Computed values

crystal  symmetry  functional  result
WReS<sub>3</sub>Se  P3m1  HSE06+D3(BJ)  c<sub>33</sub> 83.96 GPa; c<sub>44</sub> 28.88 GPa; polycrystalline Poisson's ratio ν (Hill average) 0.217
AgBS2  I-42d  DFT-PBEsol  c<sub>33</sub> 116.4 GPa; c<sub>44</sub> 16.01 GPa; largest normal-mode wavenumber at the simulation cell's Brillouin-zone center 648.9 1/cm; polycrystalline Poisson's ratio ν (Hill average) 0.391; isotropic aggregate V<sub>P</sub> 5.344 km s⁻¹; v<sub>t</sub> (polycrystal) 2.258 km s⁻¹
ZrNb<sub>4</sub>S<sub>9</sub>Te  P3m1  rVV10  c<sub>33</sub> 52.17 GPa; c<sub>44</sub> 13.55 GPa; polycrystalline Poisson's ratio ν (Hill average) 0.243
RhGe<sub>2</sub>  I4/mcm  DFT-PBEsol  c<sub>33</sub> 283.6 GPa; c<sub>44</sub> 38.43 GPa; polycrystalline Poisson's ratio ν (Hill average) 0.326; isotropic aggregate V<sub>P</sub> 5.191 km s⁻¹; v<sub>t</sub> (polycrystal) 2.638 km s⁻¹; Debye temperature (elastic) 353.4 K
Ba<sub>2</sub>P  I4<sub>1</sub>/amd  DFT-PBEsol  c<sub>33</sub> 18.25 GPa; c<sub>44</sub> 8.09 GPa; direction-averaged Drude plasma frequency 2.137 eV; free-carrier plasma energy in the ab plane 2.271 eV; c-axis Drude plasma frequency 1.842 eV; direction-averaged ρλ 38.05 10⁻¹⁶ Ω m²
ordered PbSi<sub>0.5</sub>Ge<sub>0.5</sub>C  P3m1  DFT-PBEsol  c<sub>33</sub> 91.59 GPa; c<sub>44</sub> 6.77 GPa; largest normal-mode wavenumber at the simulation cell's Brillouin-zone center 692.7 1/cm; polycrystalline Poisson's ratio ν (Hill average) 0.323
AgCs<sub>2</sub>Cl<sub>7</sub>  I4/mmm  DFT-PBEsol  c<sub>33</sub> 36.84 GPa; c<sub>44</sub> 3.74 GPa; polycrystalline Poisson's ratio ν (Hill average) 0.315
SrBe2PAs  I4mm  DFT-PBEsol  c<sub>33</sub> 122.6 GPa; c<sub>44</sub> 25.13 GPa; polycrystalline Poisson's ratio ν (Hill average) 0.274; isotropic aggregate V<sub>P</sub> 5.434 km s⁻¹; v<sub>t</sub> (polycrystal) 3.032 km s⁻¹; Debye temperature (elastic) 389.3 K
Sc<sub>2</sub>Se<sub>3</sub>  R-3c  DFT-PBEsol  c<sub>33</sub> 113.1 GPa; c<sub>44</sub> 37.85 GPa; polycrystalline Poisson's ratio ν (Hill average) 0.318; isotropic aggregate V<sub>P</sub> 4.898 km s⁻¹; v<sub>t</sub> (polycrystal) 2.533 km s⁻¹; Debye temperature (elastic) 294.6 K
ZnLiSbO<sub>4</sub>  I-4  DFT-PBEsol  c<sub>33</sub> 96.24 GPa; c<sub>44</sub> 33.61 GPa; polycrystalline Poisson's ratio ν (Hill average) 0.360
ordered Pt<sub>2</sub>Ge<sub>0.5</sub>Si<sub>0.5</sub>  P4/mmm  DFT-PBEsol  c<sub>33</sub> 246.3 GPa; c<sub>44</sub> 57.25 GPa; polycrystalline Poisson's ratio ν (Hill average) 0.360; isotropic aggregate V<sub>P</sub> 4.424 km s⁻¹; v<sub>t</sub> (polycrystal) 2.068 km s⁻¹; Debye temperature (elastic) 275.7 K
Sn2SSeTe2  P3m1  optB88-vdW  c<sub>33</sub> 25.07 GPa; c<sub>44</sub> 6.35 GPa; polycrystalline Poisson's ratio ν (Hill average) 0.338